Computed values

MACE-MPA-0+D3(BJ) (machine-learned potential) predicts that HfMgO<sub>3</sub> (space group P4mm) (remark: doubtful: the cell is unstable against strain in DFT) has a c<sub>11</sub> of 222.1 GPa, a c<sub>12</sub> of 39.64 GPa, a c<sub>13</sub> of 83.79 GPa, a c<sub>33</sub> of 77.89 GPa and a c<sub>44</sub> of -14.76 GPa.
PET-OMat-S (machine-learned potential) predicts that AgNiAu<sub>2</sub> (space group F-43m) (remark: doubtful: the cell is unstable against strain in DFT) has a c<sub>11</sub> of 118.8 GPa, a c<sub>12</sub> of 139.8 GPa and a c<sub>44</sub> of 55.10 GPa.
PET-MAD-S 1.6 (machine-learned potential) predicts that NbTi<sub>7</sub> (space group Im-3m) has a c<sub>11</sub> of 70.51 GPa, a c<sub>12</sub> of 113.1 GPa and a c<sub>44</sub> of 32.66 GPa.
PET-OMat-S (machine-learned potential) gives AlCd<sub>2</sub>Mn (space group Fm-3m) a c<sub>11</sub> of 41.34 GPa, a c<sub>12</sub> of 72.97 GPa and a c<sub>44</sub> of 24.38 GPa.
PET-OMat-S (machine-learned potential) predicts that ZnCuNaTe<sub>2</sub> (space group P-4m2) has a c<sub>11</sub> of 66.56 GPa, a c<sub>12</sub> of 20.48 GPa, a c<sub>13</sub> of 27.08 GPa, a c<sub>33</sub> of 64.09 GPa and a c<sub>44</sub> of -11.36 GPa.
PET-OMAD-S (machine-learned potential) predicts that TaSi<sub>2</sub>CGe<sub>2</sub> (space group P3m1) has a c<sub>11</sub> of 153.6 GPa, a c<sub>12</sub> of 98.64 GPa, a c<sub>13</sub> of 33.73 GPa, a c<sub>33</sub> of 96.36 GPa and a c<sub>44</sub> of 0.01 GPa.
SevenNet-l3i5 (machine-learned potential) predicts that Ti<sub>2</sub>PtRh (space group P4/mmm) has a c<sub>11</sub> of 189.6 GPa, a c<sub>12</sub> of 201.2 GPa, a c<sub>13</sub> of 169.9 GPa, a c<sub>33</sub> of 272.0 GPa and a c<sub>44</sub> of 48.81 GPa.
PBE gives InB<sub>2</sub>N<sub>2</sub>P (space group P3m1) (remark: doubtful: the cell is unstable against strain in DFT) a c<sub>11</sub> of -33.16 GPa, a c<sub>12</sub> of 387.2 GPa, a c<sub>13</sub> of 88.99 GPa, a c<sub>33</sub> of 430.3 GPa and a c<sub>44</sub> of 70.55 GPa.
SevenNet-0 (machine-learned potential) gives L12 PdFe<sub>3</sub> (space group Pm-3m) a c<sub>11</sub> of 166.7 GPa, a c<sub>12</sub> of 167.6 GPa and a c<sub>44</sub> of 88.75 GPa.
r2SCAN gives Cu<sub>2</sub>Se (space group Pn-3m) a c<sub>11</sub> of 55.40 GPa, a c<sub>12</sub> of 58.04 GPa and a c<sub>44</sub> of 0.61 GPa.
MEAM (force field) predicts that FeCoNi2 (space group R3m) has a c<sub>11</sub> of 300.0 GPa, a c<sub>12</sub> of 145.7 GPa, a c<sub>13</sub> of 99.37 GPa, a c<sub>33</sub> of 368.4 GPa and a c<sub>44</sub> of 24.23 GPa.
MACE-MPA-0 (machine-learned potential) predicts that InCu (space group Pm-3m) has a c<sub>11</sub> of 75.27 GPa, a c<sub>12</sub> of 79.86 GPa and a c<sub>44</sub> of 12.09 GPa.
GFN1-xTB (tight binding) predicts that Ga5N4Sb (space group I-4m2) (remark: doubtful: it relaxed to a cell whose proportions differ from the given one's by over 8%) has a c<sub>11</sub> of 110.7 GPa, a c<sub>12</sub> of 59.78 GPa, a c<sub>13</sub> of 80.42 GPa, a c<sub>33</sub> of 140.9 GPa and a c<sub>44</sub> of -219.0 GPa.
PET-OMat-S (machine-learned potential) predicts that Rb2CdHfS4 (space group P-6m2) has a c<sub>11</sub> of 41.26 GPa, a c<sub>12</sub> of 42.46 GPa, a c<sub>13</sub> of 7.68 GPa, a c<sub>33</sub> of 15.16 GPa and a c<sub>44</sub> of 4.60 GPa.
MACE-MPA-0 (machine-learned potential) gives KScNb2O6 (space group P4/mmm) a c<sub>11</sub> of 327.7 GPa, a c<sub>12</sub> of 106.6 GPa, a c<sub>13</sub> of 94.64 GPa, a c<sub>33</sub> of 375.8 GPa and a c<sub>44</sub> of -164.3 GPa.
PBEsol gives fcc Mo (remark: doubtful: the cell is unstable against strain in DFT) a c<sub>11</sub> of 123.2 GPa, a c<sub>12</sub> of 320.3 GPa and a c<sub>44</sub> of -7.03 GPa.
SevenNet-l3i5 (machine-learned potential) predicts that LuLaO<sub>3</sub> (space group P3m1) has a c<sub>11</sub> of 191.5 GPa, a c<sub>12</sub> of 141.0 GPa, a c<sub>13</sub> of 75.83 GPa, a c<sub>33</sub> of 139.8 GPa and a c<sub>44</sub> of 56.06 GPa.
r2SCAN gives Al3NAsSb (space group P3m1) (remark: doubtful: the cell is unstable against strain in DFT) a c<sub>11</sub> of 22.60 GPa, a c<sub>12</sub> of 132.9 GPa, a c<sub>13</sub> of 52.81 GPa, a c<sub>33</sub> of 183.3 GPa and a c<sub>44</sub> of 28.75 GPa.
PET-OMat-S (machine-learned potential) predicts that CoYTeSe (space group P3m1) (remark: doubtful: it relaxed to a cell whose proportions differ from the given one's by over 8%) has a c<sub>11</sub> of 83.56 GPa, a c<sub>12</sub> of 29.83 GPa, a c<sub>13</sub> of 40.27 GPa, a c<sub>33</sub> of 105.7 GPa and a c<sub>44</sub> of -27.91 GPa.
SevenNet-0 (machine-learned potential) gives ZrBaS<sub>3</sub> (space group P6<sub>3</sub>/mmc) a c<sub>11</sub> of 68.70 GPa, a c<sub>12</sub> of 35.92 GPa, a c<sub>13</sub> of 19.03 GPa, a c<sub>33</sub> of 96.94 GPa and a c<sub>44</sub> of -11.31 GPa.
MEAM (force field) predicts that CuCo<sub>2</sub> (space group I4/mcm) has a c<sub>11</sub> of 143.9 GPa, a c<sub>12</sub> of 197.7 GPa, a c<sub>13</sub> of 125.6 GPa, a c<sub>33</sub> of 267.2 GPa and a c<sub>44</sub> of 38.23 GPa.
PBE gives Ti (space group Im-3m) (remark: doubtful: the cell is unstable against strain in DFT) a c<sub>11</sub> of 93.33 GPa, a c<sub>12</sub> of 112.9 GPa and a c<sub>44</sub> of 40.48 GPa.
PET-MAD-S 1.6 (machine-learned potential) gives InBN<sub>2</sub> (space group R3m) (remark: doubtful: the cell is unstable against strain in DFT) a c<sub>11</sub> of -85.19 GPa, a c<sub>12</sub> of 456.4 GPa, a c<sub>13</sub> of 122.3 GPa, a c<sub>33</sub> of 555.3 GPa and a c<sub>44</sub> of 49.54 GPa.
GFN1-xTB (tight binding) gives NiSi<sub>2</sub> (space group Fm-3m) a c<sub>11</sub> of 97.56 GPa, a c<sub>12</sub> of 97.29 GPa and a c<sub>44</sub> of 19.55 GPa.